Calculated properties

When the reaction Co(CO)3(NO) → Co(CO)2(NO)* + CO on amorphous Si3N4 surface with 4.3 NH2 nm⁻² and 4.3 NH nm⁻² (1.16 nm² periodic slab model) is calculated with optB88-vdW//r²SCAN+rVV10 (remark: r2SCAN+rVV10 missed its lab check on barriers; its edge-sharing tetrahedra may be unusually reactive; one patch of a glass that a learned potential made; the slab has a lower form), the transition-state energy relative to the separated reactants is 0.39 eV.

We ran rev-vdW-DF2//r²SCAN+rVV10 on the reaction O-H* + MoCl5 → O-MoCl4* + HCl at a full inhibitor layer of bis(dimethylamino)dimethylsilane (bound by SiMe2(NMe2)2 + H* → SiC4H12N* + C2H7N; 1.7 per nm²) on a-HfO2 slab with 6.7 surface OH per nm² (1.19 nm² periodic slab model) (remark: not checked against measurements; from a constrained structure, not a true saddle; one patch of a glass that a learned potential made) and found that its transition-state energy relative to the separated reactants is -0.25 eV, its ETS − EIS, with the adsorbed state as initial state (IS) is 0.34 eV and its change in transition-state energy on inhibition, inhibited minus uninhibited, most favourable site on each surface is 1.39 eV.

When the reaction [C4H9S]* + AlCl3 → Cl* + [C4H9S]AlCl2 at a full inhibitor layer of butanethiol (bound by BuSH → C4H9S* + ½ H2; 6.1 per nm²) on bare Cu(111) (1.48 nm² cell) is calculated with r²SCAN+rVV10 (remark: not checked against measurements), the transition-state energy relative to the separated reactants is 1.62 eV, the ETS − EIS, with the adsorbed state as initial state (IS) is 2.03 eV, the final-state energy with products adsorbed, relative to reactants at infinite separation is 1.48 eV and the ΔE, separated reactants → separated products is 1.16 eV.

We ran optB88-vdW//r²SCAN+rVV10 on the reaction O-H* + Ti(NMe2)4 → O-Ti(NMe2)3* + HNMe2 (Ti(NMe2)4 = tetrakis(dimethylamido)titanium) on a-SiO2 slab with 4.1 surface OH per nm² (1.45 nm² periodic slab model) (remark: r2SCAN+rVV10 missed its lab check on barriers; a higher saddle may lie on the way; an unconfirmed saddle; one patch of a glass that a learned potential made; the saddle may be that of another motion; the slab has a lower form) and found that its transition-state energy relative to the separated reactants is -1.65 eV and its highest barrier measured from an on-path minimum is 0.03 eV.

When the reaction HfCp(NMe2)3 → C11H22HfN3* + H* (by C-H scission; HfCp(NMe2)3 = (cyclopentadienyl)tris(dimethylamido)hafnium) at a full inhibitor layer of butylphosphonic acid (bound by BuPO3H2 → PC4H10O3* + ½ H2; 5.7 per nm²) on clean Ru(0001) surface (1.57 nm² periodic slab model) is calculated with r²SCAN+rVV10 (remark: not checked against measurements; a surface atom is drawn up, over an unknown barrier; from a constrained structure, not a true saddle; the reference layer relaxed to a lower form), the transition-state energy relative to the separated reactants is 7.97 eV, the ETS − EIS, with the adsorbed state as initial state (IS) is 8.61 eV and the change in transition-state energy on inhibition, inhibited minus uninhibited, most favourable site on each surface is 11.02 eV.

When the reaction MoOCl4 → MoOCl3* + Cl* at a full inhibitor layer of butanethiol (bound by BuSH → C4H9* + S* + ½ H2; 2.7 per nm²) on clean W(110) surface (1.48 nm² periodic slab model) is calculated with r²SCAN+rVV10 (remark: not checked against measurements; an unconfirmed saddle; the inhibitors move aside, over an unknown barrier), the transition-state energy relative to the separated reactants is -1.92 eV and the ETS − EIS, with the adsorbed state as initial state (IS) is 0.39 eV.

When the reaction O-H* + MoCl5 → O-MoCl4* + HCl at a full inhibitor layer of ethanethiol (bound by EtSH + OH* → C2H5S* + H2O; 4.5 per nm²) on a-Al2O3 slab with 7.2 surface OH per nm² (1.11 nm² periodic slab model) is calculated with r²SCAN+rVV10 (remark: not checked against measurements; an unconfirmed saddle; one patch of a glass that a learned potential made; the slab has a lower form), the transition-state energy relative to the separated reactants is 0.91 eV, the ETS − EIS, with the adsorbed state as initial state (IS) is 2.11 eV and the change in transition-state energy on inhibition, inhibited minus uninhibited, most favourable site on each surface is 2.23 eV.

We ran r²SCAN+rVV10 on the reaction Ru(PhEt)(Et-chd) → Ru(PhEt)* + Et-chd* (Ru(PhEt)(Et-chd) = (1-ethyl-1,4-cyclohexadiene)(ethylbenzene)ruthenium) at a full inhibitor layer of 3-hexyne (bound by hexyne → C6H9* + ½ H2; 2.8 per nm²) on bare TiN(100) (1.78 nm² cell) (remark: not checked against measurements; from a constrained structure, not a true saddle) and found that its transition-state energy relative to the separated reactants is 3.18 eV, its ETS − EIS, with the adsorbed state as initial state (IS) is 4.03 eV and its change in transition-state energy on inhibition, inhibited minus uninhibited, most favourable site on each surface is 3.07 eV.

When the reaction MoO2Cl2 → MoO2Cl* + Cl* at a full inhibitor layer of acetic acid (bound by AcOH → C2H3O* + O* + ½ H2; 3.9 per nm²), less one molecule per cell, on clean Mo(110) surface (1.54 nm² periodic slab model) is calculated with optB88-vdW//r²SCAN+rVV10 (remark: not checked against measurements), the transition-state energy relative to the separated reactants is -1.97 eV, the ETS − EIS, with the adsorbed state as initial state (IS) is 0.33 eV and the final-state energy with products adsorbed, relative to reactants at infinite separation is -2.92 eV.